Compound  Case  Method  Remark  Result
adsorbate-free cubic-phase TaN(100) with structural distortion  surface Ta atom (bonded to 5 N, and to Co of the adsorbate; 0.6 Å below the adsorbate-free surface's top heavy atom; one of 2 alike) beside intact adsorbed CoCp2, adsorbed at an areal density of 0.65/nm²  RPBE ΔSCF on r²SCAN+rVV10 geometries  its lab check passed, but had no case like this; the thin slab distorts; the surface is metastable, as it has a lower form; partly dissociated, with a bond stretched by over 18%; the slab is probably too thin, so it may be 0.4 eV off; its calibration, in a metal, may not carry over  Ta 4f7/2 BE (vs. EF, one-point calibration to experiment) 23.70 eV
adsorbate-free Ta(110)  surface Ta atom (bonded to H and 10 Ta, and to C and Ga of the adsorbate; 0.3 Å above the adsorbate-free surface's top heavy atom) beside the adsorbed product of the step GaMe3 → GaMe2* + Me*, adsorbed at an areal density of 0.81/nm²  PBEsol ΔSCF on r²SCAN+rVV10 geometries  its lab check passed, but had no case like this; the product may have lower forms  Ta 4f7/2 BE (vs. EF, one-point calibration to experiment) 22.25 eV; EB(Ta 4f7/2) − EB(substrate Ta 4f7/2) 0.68 eV